Calculated properties

Calculations on the reactant complex of the gas-phase ligand exchange MoHCp(CO)3 + Al(CH3)3 → Mo(CH3)Cp(CO)3 + AlH(CH3)2 (singlet) with ωB97X-D3(BJ) yield a distance between the Mo and H atoms whose bond is broken in the reaction of 1.71 Å, a molybdenum-hydrogen bond order from Mayer analysis for the bond that the reaction breaks of 0.66, a distance between the Al and C atoms whose bond is broken in the reaction of 1.97 Å, an aluminum-carbon bond order from Mayer analysis for the bond that the reaction breaks of 1.06, a Mo–C distance (bond formed in the reaction) of 4.10 Å and a Mayer bond order for the molybdenum–carbon bond established in the course of the reaction of 0.00.